Calculated properties

At the r2SCAN-D4/SMD//B3LYP-D4 with no outer waters and a literature proton hydration energy level, the aqueous reaction [Pb(C6H5N3)(H2O)4]2+ + H2O ⇄ [Pb(C6H4N3)(H2O)5]+ + H+ (ligand, in any protonation state: benzotriazole) (remark: the same calculation in ωB97M-V/SMD missed its lab check; the method's mean absolute error on like measurements is 4.0 log units) shows a pKa at 25 °C of 4.7.
At the r2SCAN-D4/SMD//B3LYP-D4 with 12 explicit outer waters level, the acid dissociation [Bi(H3SiO4)(H2O)7]²⁺ ⇌ [Bi(H3SiO4)(OH)(H2O)5]⁺ + H2O + H⁺ in water (ligand, in any protonation state: silicate) (remark: the same calculation in ωB97M-V/SMD missed its lab check; the method's mean absolute error on like measurements is 2.6 log units) shows a pKa at 25 °C of -0.3.
According to ωB97M-V/SMD//B3LYP-D4 with 12 explicit outer waters, the acid ionization [Pt(SO4)(H2O)3](aq) ⇌ H⁺(aq) + [Pt(SO4)(OH)(H2O)2]⁻(aq) (ligand, in any protonation state: sulfate) (remark: this method missed its lab check; the method's mean absolute error on like measurements is 1.6 log units) has a pKa at 25 °C of 5.2 and a standard Gibbs energy of reaction at 25 °C of 29.8 kJ/mol.
At the ωB97M-V/SMD//B3LYP-D4 with 12 explicit outer waters level, the reaction [Cr(C3H2O4)(H2O)4]⁺(aq) ⇌ [Cr(C3H2O4)(OH)(H2O)3](aq) + H⁺(aq) (ligand, in any protonation state: malonate) (remark: this method missed its lab check; the method's mean absolute error on like measurements is 1.6 log units) shows a pKa at 25 °C of 6.5 and a standard Gibbs energy of reaction at 25 °C of 36.9 kJ/mol.